{"compound": "Cr₂GeO₆", "space_group": "#136", "system": "neutral germanium monovacancy (V(Ge))", "method": "r²SCAN", "vacancy-induced change in total magnetic moment [μB]": -4}